Calculated properties

With PBE+D3, we obtain for In2PSb (P-4m2) (on the lattice of In2AsSb) a frequency of the lowest Γ-point optical mode (negative values denote imaginary frequencies) of 35.58 cm-1. With MACE-MPA-0 (machine-learned potential), we obtain for a 2D sheet of Bi2Te2Se a frequency of the lowest Γ-point optical mode (negative values denote imaginary frequencies) of 35.48 cm-1. With mBJ, we obtain for triclinic Ag2MgHgAs2S6 (#1) (uniaxially strained by +1.5% along [100]) (remark: doubtful) a directionally averaged hole effective mass (harmonic mean) of 1.388 m_0. With PBEsol, we obtain for rhombohedral ScAlO3 (#161) a directionally averaged hole effective mass (harmonic mean) of 1.088 m_0.